Relaxed structures from a DFT study of Ge on As's site at the B core of the 30° Shockley partial in BAs (F-43m)

They can include metastable forms and reference structures, such as a clean host or a free molecule. Learned potentials proposed many of the starting structures, and made any amorphous part.

The defect in the dipole's cell (As287B288Ge, charge +1), relaxed in r2SCAN:
576
Lattice="18.0959 -16.6167 0.8433 17.1672 16.6167 -0.6945 0 0 13.5337" pbc="T T T"
As 10.55 7.954 -0.267
As 22.316 7.936 -0.151
B 12.525 8.637 -0.169
B 24.258 8.635 -0.213
B 14.577 3.106 -0.057
As 14.524 5.18 -0.115
As 20.397 5.178 -0.096
B 16.481 5.866 -0.094
B 22.337 5.874 -0.141
As 16.461 7.94 -0.108
B 18.417 8.624 -0.104
As 12.541 10.724 -0.15
As 18.422 10.697 -0.081
B 14.518 11.399 -0.089
B 20.374 11.382 -0.1
As 18.508 2.414 -0.021
B 20.444 3.108 -0.049
As 14.569 13.477 -0.02
As 20.4 13.454 -0.044
B 16.544 14.168 0.003
As 16.663 -0.351 0.089
B 12.798 0.334 0.079
B 18.593 0.341 0.068
B 22.662 -2.411 0.225
As 10.905 -0.385 0.153
B 10.938 -2.471 0.257
As 24.722 -5.856 0.381
B 9.05 -5.303 0.401
As 9.051 -3.282 0.396
Ge 26.695 -3.01 0.411
As 7.088 -5.937 0.496
B 26.679 -5.13 0.476
B 5.174 -2.474 0.605
As 5.226 -0.371 0.739
B 28.701 -2.375 0.776
B 3.342 0.353 0.826
As 34.776 -0.354 0.969
B 32.858 0.353 1.019
As 3.546 2.436 1.008
B 5.55 3.113 1.083
As 28.867 -0.302 1.162
As 5.594 5.192 1.158
B 29.117 3.183 1.297
As 29.141 5.233 1.326
B 7.579 5.857 1.322
B 25.253 5.909 1.443
As 25.239 7.959 1.449
B 9.567 8.662 1.397
As 9.646 2.367 1.5
As 27.186 2.515 1.485
As 11.562 5.173 1.495
As 23.322 5.192 1.537
As 13.513 7.948 1.538
As 21.436 2.42 1.643
B 11.606 3.092 1.565
B 23.362 3.125 1.579
As 17.468 5.176 1.607
B 13.526 5.867 1.557
B 19.415 5.864 1.596
As 19.394 7.933 1.583
B 15.479 8.63 1.58
B 21.341 8.62 1.554
As 15.491 10.708 1.604
As 21.339 10.683 1.572
B 17.454 11.393 1.621
As 8.093 -0.563 1.747
As 25.406 -0.306 1.749
B 21.534 0.347 1.727
As 15.574 2.414 1.661
B 17.518 3.104 1.659
As 17.497 13.469 1.684
B 19.455 14.163 1.674
B 17.75 -13.473 1.846
As 13.747 -0.36 1.805
As 19.602 -0.349 1.761
B 9.903 0.314 1.811
B 15.677 0.342 1.772
As 15.794 -14.172 1.858
As 17.8 -11.4 1.91
B 19.761 -10.712 1.926
B 15.867 -7.945 1.949
As 15.852 -5.876 1.937
B 17.798 -5.185 1.925
As 17.753 -3.113 1.875
B 13.838 -2.433 1.888
B 19.698 -2.422 1.872
B 13.916 -10.699 1.961
As 13.921 -8.635 1.979
As 19.781 -8.635 1.952
B 21.744 -7.949 1.994
As 21.742 -5.869 1.976
B 11.945 -5.212 1.992
B 23.704 -5.172 2.036
As 11.912 -3.143 1.951
As 23.678 -3.089 1.969
B 25.616 -2.361 2.033
As 25.694 -8.659 2.139
B 10.023 -7.982 2.079
As 10.015 -5.932 2.085
B 8.068 -2.57 2.078
As 27.672 -5.855 2.196
B 6.116 -5.255 2.211
As 6.127 -3.202 2.248
B 27.172 0.562 2.173
B 29.658 -5.191 2.374
As 29.708 -3.106 2.44
B 6.345 0.318 2.41
B 31.708 -2.442 2.527
As 2.385 -0.36 2.499
B 0.466 0.351 2.549
As 31.906 -0.355 2.695
B 30.029 0.356 2.779
As 6.554 2.387 2.768
As 30.085 2.455 2.933
B 28.17 5.919 3.037
B 8.576 3.029 3.095
B 26.212 3.28 3.138
As 8.577 5.14 3.058
As 26.21 5.286 3.131
As 10.552 7.951 3.117
B 10.553 5.853 3.154
B 22.343 5.872 3.241
As 22.32 7.936 3.232
B 12.525 8.638 3.216
B 24.265 8.625 3.17
As 12.539 10.727 3.234
As 12.618 2.403 3.306
As 24.328 2.457 3.275
B 14.571 3.103 3.329
B 20.451 3.106 3.333
As 14.522 5.178 3.269
As 20.402 5.177 3.286
B 16.479 5.865 3.29
As 16.461 7.94 3.275
B 18.417 8.625 3.279
As 18.425 10.699 3.301
B 14.516 11.4 3.299
B 20.38 11.385 3.282
As 20.415 13.459 3.336
B 18.614 0.342 3.446
B 24.365 0.368 3.389
As 18.515 2.414 3.361
As 14.567 13.478 3.372
B 16.539 14.168 3.394
As 18.703 -14.174 3.527
As 16.68 -0.35 3.468
As 22.481 -0.34 3.455
B 12.74 0.333 3.483
B 14.851 -13.463 3.576
B 20.678 -13.476 3.55
As 14.884 -11.394 3.633
As 20.734 -11.402 3.619
B 16.832 -10.706 3.612
As 16.844 -8.634 3.636
B 18.798 -7.946 3.64
As 18.786 -5.873 3.627
B 14.87 -5.19 3.629
B 20.74 -5.185 3.648
As 14.827 -3.12 3.582
As 20.693 -3.112 3.592
B 10.925 -2.459 3.644
B 16.762 -2.423 3.555
B 22.636 -2.412 3.612
As 10.808 -0.392 3.557
B 22.71 -10.722 3.681
As 11.004 -8.651 3.746
As 22.734 -8.637 3.702
B 12.945 -7.952 3.683
As 12.931 -5.889 3.673
B 24.707 -7.95 3.799
As 24.716 -5.852 3.76
B 9.027 -5.239 3.79
B 26.691 -5.135 3.849
As 9.013 -3.172 3.789
As 26.699 -3.027 3.787
As 7.087 -5.933 3.88
B 5.204 -2.478 3.986
B 27.23 0.561 4.001
B 28.735 -2.394 4.128
As 5.342 -0.39 4.098
B 3.414 0.344 4.181
As 34.752 -0.354 4.378
As 28.991 -0.32 4.417
B 32.828 0.353 4.431
As 3.56 2.43 4.383
B 5.557 3.107 4.455
As 5.599 5.19 4.537
B 29.136 3.191 4.647
As 27.216 2.51 4.719
As 29.147 5.237 4.7
B 7.582 5.855 4.703
B 9.565 8.663 4.776
As 9.62 2.356 4.89
As 11.556 5.166 4.88
As 23.319 5.195 4.93
B 13.524 5.863 4.941
B 25.251 5.911 4.854
As 13.513 7.944 4.921
As 25.239 7.96 4.851
B 21.339 8.618 4.936
As 25.528 -0.284 5.007
As 15.577 2.414 5.041
As 21.432 2.42 5.035
B 11.594 3.082 4.951
B 17.52 3.105 5.04
B 23.355 3.128 4.972
As 17.469 5.176 4.989
B 19.416 5.864 4.978
As 19.393 7.932 4.966
B 15.479 8.627 4.963
As 15.493 10.705 4.986
As 21.336 10.681 4.957
B 17.457 11.392 5.003
B 15.687 0.342 5.141
B 21.514 0.346 5.136
As 17.504 13.467 5.064
B 19.463 14.162 5.052
As 15.788 -14.172 5.25
B 17.746 -13.472 5.235
As 13.764 -0.359 5.168
As 19.59 -0.349 5.164
B 9.796 0.301 5.248
As 17.798 -11.399 5.295
B 13.919 -10.696 5.34
B 19.76 -10.709 5.312
As 19.781 -8.633 5.336
B 15.867 -7.944 5.333
As 15.851 -5.875 5.322
B 17.797 -5.185 5.311
As 11.916 -3.144 5.327
As 17.749 -3.113 5.262
As 23.684 -3.081 5.341
B 13.841 -2.433 5.266
B 19.691 -2.422 5.261
As 13.922 -8.634 5.363
B 21.746 -7.946 5.379
As 10.016 -5.934 5.449
As 21.743 -5.865 5.358
B 11.947 -5.212 5.37
B 23.709 -5.167 5.419
B 25.651 -2.35 5.388
As 25.695 -8.66 5.523
B 10.024 -7.983 5.452
B 8.042 -2.563 5.546
As 27.673 -5.85 5.59
B 6.111 -5.261 5.599
As 6.114 -3.21 5.648
B 29.656 -5.187 5.763
As 29.692 -3.101 5.841
B 31.69 -2.434 5.913
As 8.033 -0.559 5.911
As 2.416 -0.36 5.86
B 6.232 0.336 5.85
B 0.497 0.352 5.914
As 31.809 -0.341 6.109
B 29.857 0.381 6.201
As 6.528 2.399 6.163
As 30.034 2.464 6.322
As 8.572 5.142 6.444
B 28.176 5.908 6.419
B 8.566 3.035 6.482
B 26.272 3.115 6.51
As 26.243 5.198 6.508
B 10.55 5.854 6.536
As 10.551 7.953 6.5
As 24.351 2.438 6.65
B 22.336 5.875 6.626
As 22.316 7.937 6.616
B 12.526 8.636 6.597
B 24.257 8.635 6.554
As 12.543 10.722 6.617
B 24.515 0.377 6.737
As 12.627 2.404 6.685
As 18.508 2.414 6.746
B 14.577 3.106 6.71
B 20.443 3.108 6.718
As 14.525 5.18 6.652
As 20.397 5.178 6.67
B 16.481 5.866 6.673
As 16.462 7.939 6.659
B 18.417 8.624 6.663
As 18.423 10.697 6.686
B 14.52 11.399 6.678
B 20.375 11.382 6.667
As 14.571 13.476 6.747
As 20.402 13.454 6.723
As 22.561 -0.339 6.817
B 12.798 0.333 6.846
B 18.592 0.341 6.835
B 16.546 14.168 6.769
As 18.714 -14.174 6.906
B 20.686 -13.478 6.928
B 16.755 -2.424 6.94
As 10.905 -0.385 6.92
As 16.662 -0.351 6.856
B 14.826 -13.471 6.963
As 14.874 -11.398 7.017
As 20.738 -11.403 7
B 16.827 -10.709 6.997
As 16.843 -8.635 7.02
B 18.798 -7.946 7.024
As 18.788 -5.872 7.01
B 14.865 -5.19 7.013
B 20.744 -5.183 7.031
As 14.82 -3.12 6.966
As 20.703 -3.107 6.971
B 10.938 -2.471 7.024
B 22.657 -2.41 6.993
B 22.713 -10.725 7.062
As 10.999 -8.652 7.13
As 22.735 -8.639 7.085
B 12.942 -7.954 7.066
As 12.925 -5.889 7.057
As 24.712 -5.852 7.147
B 24.708 -7.951 7.182
B 9.05 -5.303 7.168
B 26.684 -5.131 7.239
As 9.051 -3.282 7.163
As 26.689 -3.018 7.186
As 7.089 -5.937 7.263
B 5.175 -2.474 7.372
B 28.708 -2.377 7.536
As 5.226 -0.371 7.506
B 3.343 0.354 7.593
As 34.776 -0.354 7.736
B 32.858 0.353 7.786
As 3.547 2.437 7.775
B 5.551 3.113 7.85
As 28.856 -0.298 7.924
As 5.595 5.193 7.925
B 29.117 3.182 8.064
As 29.141 5.233 8.093
B 7.58 5.857 8.089
B 25.253 5.91 8.209
As 25.239 7.959 8.216
B 9.565 8.663 8.159
As 9.647 2.367 8.266
As 27.184 2.519 8.253
B 11.606 3.092 8.332
B 23.361 3.127 8.346
As 11.562 5.172 8.261
As 23.321 5.193 8.303
B 13.526 5.867 8.324
As 13.514 7.948 8.305
B 15.479 8.63 8.347
B 21.341 8.62 8.321
As 21.339 10.683 8.339
As 15.574 2.414 8.428
As 21.435 2.42 8.409
B 17.518 3.104 8.426
As 17.468 5.176 8.374
B 19.415 5.864 8.363
As 19.394 7.933 8.35
As 15.491 10.708 8.372
B 17.455 11.393 8.388
B 19.456 14.163 8.44
As 8.093 -0.563 8.514
As 19.601 -0.349 8.527
As 25.4 -0.297 8.516
B 15.677 0.342 8.539
B 21.533 0.348 8.494
As 17.499 13.469 8.45
As 15.794 -14.172 8.625
B 17.751 -13.473 8.613
As 17.752 -3.113 8.641
B 19.696 -2.422 8.639
As 13.746 -0.36 8.572
B 9.903 0.314 8.578
As 17.8 -11.4 8.677
B 13.916 -10.699 8.727
B 19.761 -10.711 8.693
As 13.921 -8.635 8.746
As 19.781 -8.635 8.719
B 15.867 -7.945 8.716
As 15.851 -5.876 8.703
As 21.74 -5.869 8.743
B 17.798 -5.185 8.693
As 11.912 -3.143 8.718
As 23.671 -3.093 8.733
B 13.837 -2.433 8.656
B 10.023 -7.982 8.845
B 21.745 -7.949 8.762
B 11.945 -5.211 8.759
B 23.703 -5.173 8.806
B 8.068 -2.57 8.845
B 25.626 -2.362 8.79
As 25.694 -8.659 8.908
As 10.015 -5.932 8.852
B 27.167 0.568 8.942
As 27.676 -5.851 8.977
B 6.116 -5.255 8.978
As 6.128 -3.202 9.015
B 29.662 -5.193 9.142
As 29.705 -3.111 9.218
B 6.346 0.318 9.177
B 31.709 -2.441 9.288
As 2.385 -0.36 9.266
B 0.466 0.351 9.316
As 31.905 -0.355 9.462
B 30.024 0.347 9.55
As 6.554 2.387 9.535
As 30.083 2.451 9.699
As 8.577 5.14 9.825
B 28.17 5.92 9.804
B 8.576 3.03 9.862
B 26.21 3.281 9.906
As 26.209 5.287 9.898
B 10.553 5.853 9.918
As 10.552 7.952 9.884
B 24.265 8.625 9.937
As 24.326 2.457 10.039
As 14.522 5.178 10.036
B 22.343 5.872 10.009
As 16.461 7.939 10.042
As 22.32 7.935 9.999
B 12.524 8.639 9.983
B 18.418 8.625 10.046
As 12.538 10.728 10.007
B 20.38 11.385 10.049
As 12.618 2.403 10.073
As 18.515 2.414 10.128
B 14.571 3.103 10.096
B 20.451 3.106 10.101
As 20.402 5.176 10.053
B 16.479 5.865 10.057
As 18.425 10.699 10.068
B 14.516 11.4 10.066
As 14.567 13.478 10.137
As 20.415 13.459 10.103
As 16.681 -0.35 10.235
As 22.479 -0.339 10.222
B 18.614 0.342 10.213
B 24.362 0.37 10.156
B 16.54 14.168 10.157
As 18.704 -14.174 10.294
B 14.849 -13.465 10.342
B 20.678 -13.476 10.317
As 14.827 -3.12 10.349
B 16.763 -2.423 10.322
As 10.807 -0.392 10.324
B 12.739 0.333 10.25
As 14.882 -11.395 10.399
As 20.734 -11.402 10.386
B 16.832 -10.706 10.379
B 22.71 -10.722 10.448
As 16.844 -8.634 10.403
B 12.945 -7.952 10.449
B 18.798 -7.946 10.407
As 12.931 -5.889 10.44
As 18.786 -5.873 10.394
B 14.87 -5.19 10.396
B 20.741 -5.185 10.416
As 20.695 -3.112 10.355
B 10.925 -2.459 10.412
B 22.64 -2.411 10.382
As 11.004 -8.651 10.513
As 22.734 -8.637 10.47
As 24.715 -5.852 10.532
B 24.707 -7.95 10.567
As 7.087 -5.933 10.647
B 9.027 -5.239 10.557
B 26.69 -5.134 10.625
As 9.013 -3.171 10.556
As 26.696 -3.026 10.568
B 5.204 -2.478 10.753
B 27.223 0.56 10.77
B 28.733 -2.396 10.902
As 5.342 -0.39 10.865
B 3.414 0.343 10.947
As 34.751 -0.354 11.144
As 28.985 -0.322 11.19
B 32.827 0.353 11.199
As 3.559 2.43 11.15
B 5.557 3.107 11.222
As 5.598 5.189 11.304
B 29.135 3.19 11.414
As 27.215 2.51 11.487
As 29.147 5.237 11.466
B 7.581 5.856 11.47
B 9.566 8.663 11.54
As 11.556 5.167 11.647
B 25.251 5.912 11.622
As 25.239 7.96 11.619
As 9.62 2.357 11.657
B 11.593 3.083 11.718
B 23.357 3.127 11.739
As 23.319 5.194 11.697
B 13.523 5.863 11.708
B 19.416 5.863 11.745
As 13.512 7.945 11.688
As 19.393 7.932 11.733
B 15.479 8.628 11.73
B 21.34 8.618 11.703
As 21.336 10.68 11.724
As 25.519 -0.289 11.766
As 15.577 2.414 11.808
As 21.432 2.42 11.802
B 17.52 3.104 11.807
As 17.469 5.176 11.756
As 15.493 10.705 11.754
B 17.457 11.392 11.77
As 17.502 13.467 11.83
B 19.461 14.162 11.819
As 13.764 -0.359 11.936
As 19.591 -0.349 11.931
B 15.688 0.341 11.908
B 21.515 0.347 11.904
As 15.787 -14.172 12.016
B 17.746 -13.473 12.002
As 17.752 -3.113 12.028
B 13.841 -2.433 12.033
B 19.696 -2.422 12.027
B 9.796 0.302 12.015
As 17.797 -11.399 12.062
B 13.919 -10.696 12.107
B 19.76 -10.709 12.078
As 13.923 -8.634 12.129
As 19.781 -8.633 12.103
B 15.868 -7.944 12.099
B 21.746 -7.945 12.146
As 15.852 -5.875 12.088
As 21.747 -5.863 12.127
B 11.947 -5.212 12.137
B 17.798 -5.185 12.077
As 11.916 -3.144 12.094
As 23.694 -3.074 12.106
B 10.024 -7.983 12.218
As 10.016 -5.934 12.216
B 23.712 -5.163 12.19
B 25.654 -2.342 12.167
As 25.695 -8.659 12.291
B 8.041 -2.563 12.313
As 27.668 -5.85 12.369
B 6.111 -5.261 12.366
As 6.114 -3.21 12.415
B 29.651 -5.183 12.533
As 29.692 -3.095 12.622
As 2.415 -0.36 12.627
B 6.232 0.336 12.617
B 31.691 -2.435 12.674
As 8.033 -0.558 12.678
B 0.496 0.351 12.68
As 31.809 -0.342 12.875
As 6.528 2.399 12.93
B 29.855 0.382 12.973
As 30.035 2.464 13.089
B 8.566 3.036 13.249
As 8.572 5.143 13.211
B 28.176 5.907 13.186
B 26.272 3.113 13.278
As 26.243 5.198 13.275
B 10.55 5.855 13.303
As 24.351 2.435 13.417
B 24.518 0.374 13.505
As 12.627 2.405 13.452
As 22.563 -0.34 13.584
As 18.713 -14.175 13.673
B 14.826 -13.471 13.73
B 20.685 -13.479 13.695
As 14.821 -3.12 13.733
As 20.707 -3.107 13.738
B 16.757 -2.424 13.706
As 14.874 -11.398 13.784
As 20.736 -11.405 13.766
B 16.828 -10.709 13.763
B 22.71 -10.727 13.829
As 16.843 -8.635 13.787
B 12.942 -7.955 13.833
B 18.798 -7.946 13.791
As 12.925 -5.889 13.824
As 18.789 -5.871 13.777
B 14.865 -5.191 13.78
B 20.745 -5.182 13.798
As 10.999 -8.652 13.896
As 22.733 -8.643 13.852
B 24.7 -7.952 13.949
